Crystal, System, Method, Remark, IR intensity per cell with the field normal to the surface [km/mol]
α-cristobalite SiO2(101) with 4.9 single silanols per nm², "band of the rock of CH3 bonded to Si (mixed with the antisymmetric Si-C stretch of CH3 bonded to Si; the 2nd highest in wavenumber of 3 such; 2 modes per cell) at the reacting site before the step O-SiMe3* + AlMe3 → O-AlMe2* + SiMe4 (earlier: SiMe3(NMe2) binds at O-H and loses NMe2 as HNMe2), 1.6 nm² cell", r2SCAN+rVV10, not checked against measurements, 0.2